{"compound": "TiTeO4", "space_group": "Cmmm", "method": "PBEsol", "density [g/cm³]": 5.440, "mean distance to the nearest neighbour [Å]": 1.999, "lattice constant a [Å]": 6.806, "lattice constant b [Å]": 6.819, "lattice constant c [Å]": 3.151, "mean distance from the Ti site to its 6 nearest neighbours [Å]": 1.984}
{"compound": "fcc Ti", "method": "LDA", "elastic constant C44 [GPa]": 53.96, "Poisson's ratio (Hill average)": 0.388, "longitudinal speed of sound in a polycrystal [km/s]": 5.784, "transverse speed of sound in a polycrystal [km/s]": 2.470, "elastic Debye temperature [K]": 329.1, "lab value": "Ti (P63/mmc): Poisson's ratio = 0.31 (polycrystal, 298 K, typical value, isotropic), longitudinal speed of sound = 6000 m/s, or 6 km/s (mean value), transverse speed of sound = 3.1 km/s (iodide titanium crystal bar), Debye temperature = 430 K (approximate)"}
{"compound": "CoNi3Si8", "space_group": "R-3m, #166", "system": "[1-100]–[11-20] shear strain: +2.25%", "method": "PBE", "remark": "doubtful: the result may have an error that comes from the set-up or the analysis", "longest distance from Si to its first shell of neighbours [Å]": 2.700}
{"compound": "Mn2Fe3PdNi4", "space_group": "P4mm, #99", "system": "+1% uniaxial deformation along [110]", "method": "PBE", "net moment [μB per atom]": 1.8}
{"compound": "In2GaAlO6", "space_group": "Cm, #8", "system": "-2% uniaxial deformation along [010]", "method": "PBEsol", "volume [Å³ per atom]": 12}
{"compound": "SrNi2As2", "space_group": "I4/mmm, #139", "system": "+2.4% isotropic strain within the (001) plane", "method": "MACE-MPA-0 (machine-learned potential)", "energy relative to the unstrained cell [meV/atom]": 6.902, "mean in-plane stress, positive in tension [GPa]": 2.571}
{"compound": "NiCoB2", "space_group": "P2_1/m, #11", "system": "-1.5% uniaxial deformation along [100]", "method": "PET-OMAD-S (machine-learned potential)", "energy relative to the unstrained cell [meV/atom]": 1.964, "uniaxial stress, positive in tension [GPa]": -5.550}
{"compound": "NiCuAl2", "space_group": "P4/mmm, #123", "system": "+1.2% isotropic strain within the (001) plane", "method": "PBEsol", "volume [Å³ per atom]": 12}
{"compound": "Ca3PCl3", "space_group": "Pm-3m", "system": "on the lattice of Ca3AsCl3", "method": "HSE06@PBE", "calculated band gap [eV]": 2.9}
{"compound": "NbSi4C5", "space_group": "R3m, #160", "method": "PET-MAD-S 1.6 (machine-learned potential)", "elastic constant C44 [GPa]": 87.25, "Poisson's ratio (Hill average)": 0.236, "longitudinal speed of sound in a polycrystal [km/s]": 9.781, "transverse speed of sound in a polycrystal [km/s]": 5.747, "elastic Debye temperature [K]": 850.2}
{"compound": "RbInBr4", "space_group": "P2_1/c, #14", "method": "PBEsol", "bulk modulus [GPa]": 16}
{"compound": "ordered Ge0.75Sn0.25", "space_group": "P-3m1, #164", "method": "PBEsol", "lowest optical phonon at the zone centre (negative if imaginary) [cm⁻¹]": 37.48}